First-principles data

We ran HSE06 on r²SCAN geometries on F on C's site at the Si core of the basal 90° Shockley partial in SiC [P63mc] (4H polytype, Burgers vector 1/3⟨1-100⟩, line along ⟨11-20⟩, glide plane (0001), core structure: glide set, with the single-period reconstruction, one defect per 12.3 Å of line) (remark: not checked against measurements) and found that its transition level above the bulk valence band (0/-1, in the bulk) is 3.02 eV.